{"compound": "α-cristobalite SiO₂(101) surface with 4.9 single silanol groups per nm²", "system": "band of the O-H stretch of weakly hydrogen-bonded OH bonded to Si (the lower in wavenumber of 2 such; one mode per cell) at the reacting site before the step O-H* + SiH3(NiPr2) → O-SiH3* + HNiPr2, 1.6 nm² cell", "method": "r²SCAN+rVV10", "remark": "such values missed their lab check in r2SCAN+rVV10", "harmonic wavenumber [1/cm]": 3697, "harmonic wavenumber with deuterium substituted for hydrogen [1/cm]": 2693}